First-principles data

1. ZrWSi in P-62m, partner: Zn(0001): r2SCAN+rVV10 adhesion energy per unit area on Zn(0001) calculated with r2SCAN+rVV10 3.33 J/m^2, Wad/W_coh with Zn(0001) (r²SCAN+rVV10) 2.79